Simulation summary

HSE06 gives the PtCu (110) surface (Pmc2₁) (7.9-Å-thick slab) an electronic DOS in a window of about ±0.2 eV centered on the Fermi energy of 0.477 states/eV per atom.